DFT results

When Pd2Ga3 (P63/mmc) is calculated with DFT-PBEsol, the DOS near EF (about ±0.2 eV) is 0.367 states/eV per atom, the stiffness matrix element C11 is 110.7 GPa, the stiffness matrix element C12 is 118.2 GPa, the stiffness matrix element C13 is 96.39 GPa, the stiffness matrix element C33 is 192.0 GPa and the stiffness matrix element C44 is 71.31 GPa.